HfTiC2 (P4/mmm), (110) surface, 4.5 Å film by r2SCAN => DOS within ~0.2 eV of E_F 0.073 states/eV per atom
Cd2Zn2SSe3 (Pm) by PBEsol => volume 24 Å^3/atom
ordered WS1.5Te0.5 (Pmc21, #26) by r2SCAN+D3(BJ) (remark: doubtful) => m_e* 0.53 m₀
(001) Nb5 S2 Se2 surface (C2/m, #12), 20.8 Å film by PBEsol => mean distance to the closest neighbouring atom 2.528 Å, film thickness measured between the outermost atomic centers 18.74 Å, min. internuclear distance 2.433 Å
alpha-tin monoxide (P4/nmm, #129), indium on the tin site, 1 in 16 by rev-vdW-DF2 => substitution energy 0.5 eV
(010) Li3 O6 Sb1 Zn2 surface (C2/m, #12), 13.4 Å film by LDA => electron affinity χ 3.4 eV
YSc3AlInN6 (Pmm2) by PBEsol => ρ 5.362 g cm⁻³, mean distance to the closest neighbouring atom 2.221 Å, a 3.194 Å, cell length b 4.576 Å, c-axis length 9.526 Å, average distance d_avg from In to the 6 nearest atoms 2.282 Å
As1 Pt1 (P63/mmc, #194) by PBE => DOS within ~0.4 eV of E_F 0.513 states/eV per atom
(110) ZB gallium arsenide surface, 18.3 Å film by PBE => ionization potential (IP) 4.9 eV; vs expt.: ionisation energy 5.5 eV (zinc blende, single crystal, (110) face, cleaved in UHV)
InGaAsSb (R3m), P substituting for As, under +1.5% of biaxial strain in the (0001) plane (on the ordered crystal's own axes), 1 in 7 by LDA => DOS within ~0.4 eV of E_F 0.119 states/eV per atom
ordered In0.75Ga0.25Se (Pm, #6) by PBE+D3(BJ) => ΔH_f -0.5 eV atom⁻¹
(110) Au1 Cd1 Mg2 surface (Fm-3m, #225), 4.7 Å film by PBEsol => DOS within ~0.2 eV of E_F 0.387 states/eV per atom